Computed values

Compound	Symmetry	Case	Functional	Remark	Result
added Ir atom in a-ZrO2	-	+1 charge state, average over supercells	DFT-r2SCAN	a learned potential made the glass	Bader charge of Ir (at the start of migration) 0.54 e; net spin moment (at the start of migration) 0.0 μB; distance from Ir to its nearest atom (at the start of migration) 1.99 Å; strain energy of the glass (at the start of migration) 2.39 eV
hydroxylated (0001) surface of α-Al2O3 at a bridging OH coverage of 15.3 nm⁻²	-	band of the symmetric C-H stretch of CH2 bonded to C and Zn (one mode per cell) at the reacting site after the step O-SiMe3* + ZnEt2 → O-ZnEt* + SiMe3Et (earlier: SiMe3(NMe2) binds at O-H and loses NMe2 as HNMe2), in-plane cell area of 1.4 nm²	rev-vdW-DF2	not checked against measurements; the product may have lower forms	infrared intensity (per cell, field normal to the surface) 4.5 km/mol
B-Nb2O5	-	B-on-O substitution, Wyckoff position 8f, coordinated by 2 Nb at 1.94 Å on average	r2SCAN with HSE06 band edges	a lower state may be missing; an unsure finite-size correction; such peaks were too low in GaN	emission peak if radiative (hole capture at charge +4) 2.68 eV
P21/c monoclinic phase of Hf0.5Zr0.5O2 with Sc dopants on 6.25% of cation sites and P co-dopants on 6.25%	-	fully relaxed, single Hf14Zr14Sc2P2O64 SQS	DFT (LDA)	not checked against measurements	shortest edge of the pseudocubic cell 5.096 Å; middle edge of the pseudocubic cell 5.108 Å; longest edge of the pseudocubic cell 5.276 Å
Ni(CH2CHCH2)2 adsorbed on Ni/Si-terminated NiSi(111) precovered with 5.2 CH3 per nm²	-	1.16 nm² cell	rev-vdW-DF2	this method missed its lab check on clean surfaces	adsorption energy (negative if bound) -0.48 eV
low quartz (SiO2)	-	pair made of a Ge-on-Si substitution and a Cu interstitial, charge +2, spin 1/2, about C1 symmetry, nucleus: O with 1 Si at 1.68 Å, 1 Ge at 1.78 Å and 1 Cu at 2.16 Å, 2.16 Å from the atom with the most spin	DFT-HSE06	the sign means little, as η is near 1	quadrupole coupling eQVzz/h of ¹⁷O 5.67 MHz; field-gradient asymmetry η 0.94
Ru(0001) with no preadsorbed species	-	band of the C-O stretch of O bonded to C and Cu (one mode per cell) at the reacting site after the step Cu(acac)2 → Cu(acac)* + acac*, in-plane cell area of 1.0 nm²	r2SCAN+rVV10	not checked against measurements; the product may have lower forms	infrared intensity (per cell, field normal to the surface) 7.3 km/mol
InGaZnO4	P2/m	pair made of a Li-on-Zn substitution and a F interstitial, Ga and Zn ordered in rows, charge -1, spin 1/2, about C1 symmetry, nucleus: Ga with 1 F at 1.87 Å and 5 O at 1.90 to 2.14 Å, 2.14 Å from the atom with the most spin	PBEsol on HSE06 geometries	the isotropic part lacks core polarization	isotropic ⁶⁹Ga hyperfine coupling a -36.4 MHz; axial ⁶⁹Ga hyperfine coupling b (A∥ = a + 2b) 0.65 MHz
Si2N2O	Cmc21	Bi on Si's site, net spin 0 μB at charge +1 and 1 μB at charge 0	HSE06 + one-dimensional multiphonon theory	such values missed their lab check badly, and real capture can be far faster	direct multiphonon capture cross-section at 300 K (hole capture at charge 0) 3.2e-17 cm²; direct multiphonon capture cross-section at 150 K (hole capture at charge 0) 2.5e-17 cm²; direct multiphonon capture cross-section at 450 K (hole capture at charge 0) 4.5e-17 cm²; direct multiphonon capture coefficient at 300 K (hole capture at charge 0) 2.5e-10 cm³/s; activation energy of the capture cross-section near 300 K (hole capture at charge 0) 0.02 eV
Ni2Al3	P-3m1	unsupported 0.2-nm-thick nanosheet with (11-20) faces, made, 1 atom thick, at 300 K, current in the [1-100] direction	PBEsol on rescaled r2SCAN geometries	not checked against measurements	ballistic conductance per width (Fermi level shifted by -0.2 eV) 2.22 G₀/nm; ballistic conductance per width (Fermi level shifted by -0.1 eV) 2.78 G₀/nm; ballistic conductance per width (Fermi level shifted by +0.1 eV) 3.08 G₀/nm; ballistic conductance per width (Fermi level shifted by +0.2 eV) 2.93 G₀/nm
single Co adatom on the Mo_0.75Pb_0.25 top layer of Mo(110)	-	-	transition-state theory on PBEsol with r2SCAN+rVV10's prefactor	not checked against measurements; the adatom is metastable, as it's lower once it enters or rearranges the surface; the added element's arrangement is assumed; the prefactor is assumed, and may be tenfold off	rate per path of exchange with a surface atom (25 °C) 1.4e-06 s⁻¹; rate per path of exchange with a surface atom (100 °C) 0.0072 s⁻¹; rate per path of exchange with a surface atom (250 °C) 120 s⁻¹; rate per path of exchange with a surface atom (400 °C) 26000 s⁻¹
WSe2	-	Se knock-on, 2H polytype, coordinated by 3 W, 150-atom supercell, T = 0 K, r2SCAN+rVV10 lattice parameters, recoil direction about 3° from [000-1] and 128° from the direction to a bonded neighbor, impact parameter 0.2 Å with the W atom 4.9 Å ahead	r2SCAN molecular dynamics	-	greatest kinetic energy of any other atom (after a recoil of 20.6 eV) 2.2 eV; greatest kinetic energy of any other atom (after a recoil of 24.8 eV) 4.0 eV; greatest kinetic energy of any other atom (after a recoil of 29.7 eV) 6.8 eV; greatest kinetic energy of any other atom (after a recoil of 35.7 eV) 10.8 eV; greatest kinetic energy of any other atom (after a recoil of 42.8 eV) 16.0 eV; greatest kinetic energy of any other atom (after a recoil of 46.9 eV) 19.2 eV